DFT results

crystal; symmetry; system; functional; result
Ta2V3Si; P63/mmc; -; r2SCAN, harmonic; "lowest Γ-point optical phonon frequency (r2SCAN, negative if imaginary) 88 cm⁻¹; highest zone-centre mode frequency from r²SCAN, neglecting LO–TO splitting 439 cm⁻¹; lowest wavenumber of the cell-doubling phonons calculated with r2SCAN (negative if imaginary) 56 cm⁻¹; phonon ω_min (r2SCAN, negative if imaginary, else 0) 0 cm⁻¹; upper limit of the r2SCAN phonon spectrum 439 cm⁻¹; first moment of the normalized r2SCAN phonon density of states 208 cm⁻¹"
RhLaSe₃; Pnma, No. 62; -; r2SCAN, harmonic; "lowest Γ-point optical phonon frequency (r2SCAN, negative if imaginary) 49 cm⁻¹; highest zone-centre mode frequency from r²SCAN, neglecting LO–TO splitting 242 cm⁻¹; lowest wavenumber of the cell-doubling phonons calculated with r2SCAN (negative if imaginary) 27 cm⁻¹; phonon ω_min (r2SCAN, negative if imaginary, else 0) 0 cm⁻¹; upper limit of the r2SCAN phonon spectrum 245 cm⁻¹; first moment of the normalized r2SCAN phonon density of states 148 cm⁻¹"
D03 Mg₃Nd; -; -; r2SCAN+rVV10, harmonic; "lowest Γ-point optical phonon frequency (r2SCAN, negative if imaginary) 174 cm⁻¹; highest zone-centre mode frequency from r²SCAN, neglecting LO–TO splitting 242 cm⁻¹; lowest wavenumber of the cell-doubling phonons calculated with r2SCAN (negative if imaginary) 57 cm⁻¹; phonon ω_min (r2SCAN, negative if imaginary, else 0) 0 cm⁻¹; upper limit of the r2SCAN phonon spectrum 242 cm⁻¹; first moment of the normalized r2SCAN phonon density of states 167 cm⁻¹"
AlGa₂AsSe₃; Cm, No. 8; element: Se; r2SCAN, harmonic; "lowest Γ-point optical phonon frequency (r2SCAN, negative if imaginary) 48 cm⁻¹; highest zone-centre mode frequency from r²SCAN, neglecting LO–TO splitting 419 cm⁻¹; lowest wavenumber of the cell-doubling phonons calculated with r2SCAN (negative if imaginary) 39 cm⁻¹; phonon ω_min (r2SCAN, negative if imaginary, else 0) 0 cm⁻¹; upper limit of the r2SCAN phonon spectrum 436 cm⁻¹; first moment of the normalized r2SCAN phonon density of states 182 cm⁻¹"
Ba3Nb2S7; I4/mmm; -; r2SCAN, harmonic; "lowest Γ-point optical phonon frequency (r2SCAN, negative if imaginary) 45 cm⁻¹; highest zone-centre mode frequency from r²SCAN, neglecting LO–TO splitting 378 cm⁻¹; lowest wavenumber of the cell-doubling phonons calculated with r2SCAN (negative if imaginary) 26 cm⁻¹; phonon ω_min (r2SCAN, negative if imaginary, else 0) 0 cm⁻¹; upper limit of the r2SCAN phonon spectrum 468 cm⁻¹; first moment of the normalized r2SCAN phonon density of states 174 cm⁻¹"
Sn₂K; P3̄m1, No. 164; -; r2SCAN, harmonic; "lowest Γ-point optical phonon frequency (r2SCAN, negative if imaginary) 90 cm⁻¹; highest zone-centre mode frequency from r²SCAN, neglecting LO–TO splitting 171 cm⁻¹; lowest wavenumber of the cell-doubling phonons calculated with r2SCAN (negative if imaginary) -17 cm⁻¹; phonon ω_min (r2SCAN, negative if imaginary, else 0) -17 cm⁻¹; upper limit of the r2SCAN phonon spectrum 174 cm⁻¹"
Al₃ZnY₂; R3̄m, No. 166; -; r2SCAN, harmonic; "lowest Γ-point optical phonon frequency (r2SCAN, negative if imaginary) 124 cm⁻¹; highest zone-centre mode frequency from r²SCAN, neglecting LO–TO splitting 374 cm⁻¹; lowest wavenumber of the cell-doubling phonons calculated with r2SCAN (negative if imaginary) 100 cm⁻¹; phonon ω_min (r2SCAN, negative if imaginary, else 0) 0 cm⁻¹; upper limit of the r2SCAN phonon spectrum 374 cm⁻¹; first moment of the normalized r2SCAN phonon density of states 187 cm⁻¹"
ordered Sn₀.₂₅Ge₀.₅Si₀.₂₅; P4̄m2, No. 115; -; r2SCAN, harmonic; "lowest Γ-point optical phonon frequency (r2SCAN, negative if imaginary) 78 cm⁻¹; highest zone-centre mode frequency from r²SCAN, neglecting LO–TO splitting 379 cm⁻¹; lowest wavenumber of the cell-doubling phonons calculated with r2SCAN (negative if imaginary) 50 cm⁻¹; phonon ω_min (r2SCAN, negative if imaginary, else 0) 0 cm⁻¹; upper limit of the r2SCAN phonon spectrum 381 cm⁻¹; first moment of the normalized r2SCAN phonon density of states 202 cm⁻¹"
lithium arsenide (Li₃As); P6₃/mmc, No. 194; element: Li; r2SCAN, harmonic; "lowest Γ-point optical phonon frequency (r2SCAN, negative if imaginary) 84 cm⁻¹; highest zone-centre mode frequency from r²SCAN, neglecting LO–TO splitting 471 cm⁻¹; lowest wavenumber of the cell-doubling phonons calculated with r2SCAN (negative if imaginary) 59 cm⁻¹; phonon ω_min (r2SCAN, negative if imaginary, else 0) 0 cm⁻¹; upper limit of the r2SCAN phonon spectrum 498 cm⁻¹; first moment of the normalized r2SCAN phonon density of states 270 cm⁻¹"
MnNa₂GeO₄; Pc, No. 7; -; harmonic phonons (r2SCAN, with PBEsol+U's Born charges); "lowest Γ-point optical phonon frequency (r2SCAN, negative if imaginary) 95 cm⁻¹; highest zone-centre mode frequency from r²SCAN, neglecting LO–TO splitting 755 cm⁻¹; lowest wavenumber of the cell-doubling phonons calculated with r2SCAN (negative if imaginary) 63 cm⁻¹; phonon ω_min (r2SCAN, negative if imaginary, else 0) 0 cm⁻¹; upper limit of the r2SCAN phonon spectrum 782 cm⁻¹; first moment of the normalized r2SCAN phonon density of states 328 cm⁻¹"
ScYSe₃; Pnma, No. 62; -; r2SCAN, harmonic; "lowest Γ-point optical phonon frequency (r2SCAN, negative if imaginary) 14 cm⁻¹; highest zone-centre mode frequency from r²SCAN, neglecting LO–TO splitting 279 cm⁻¹; lowest wavenumber of the cell-doubling phonons calculated with r2SCAN (negative if imaginary) 30 cm⁻¹; phonon ω_min (r2SCAN, negative if imaginary, else 0) 0 cm⁻¹; upper limit of the r2SCAN phonon spectrum 301 cm⁻¹; first moment of the normalized r2SCAN phonon density of states 148 cm⁻¹"
FeLa₂LiO₆; R3̄, No. 148; -; harmonic phonons (r2SCAN, with PBEsol+U's Born charges); "lowest Γ-point optical phonon frequency (r2SCAN, negative if imaginary) 55 cm⁻¹; highest zone-centre mode frequency from r²SCAN, neglecting LO–TO splitting 701 cm⁻¹; lowest wavenumber of the cell-doubling phonons calculated with r2SCAN (negative if imaginary) 52 cm⁻¹; phonon ω_min (r2SCAN, negative if imaginary, else 0) 0 cm⁻¹; upper limit of the r2SCAN phonon spectrum 704 cm⁻¹; first moment of the normalized r2SCAN phonon density of states 336 cm⁻¹"